First-principles data

gaseous CrO(OH)Cl2I / PW6B95-D3(BJ)//ωB97X-D3(BJ) (remark: the singlet is spin-contaminated, so the true gap may be twice this; hybrids probably favor this open-shell state too much) / E(singlet) − E(triplet) 1.4 kJ/mol
gaseous Ru(SiH2Cl)Cl3 / PBE0-D3(BJ)//ωB97X-D3(BJ) / E(singlet) − E(triplet) 12.1 kJ/mol
gaseous Mo(CH3CH(CH3)O)Br3 / PBE0-D3(BJ)//ωB97X-D3(BJ) (remark: the singlet is spin-contaminated, so the true gap may be twice this) / E(singlet) − E(triplet) 33.6 kJ/mol